Simulation summary

SrCd2As2 [P-3m1] was studied in GGA-PBE (remark: doubtful: the gap is so narrow that the bands may be crossed or inverted), where its calculated smallest valence-to-conduction band gap at the same k-point equals 0.113 eV.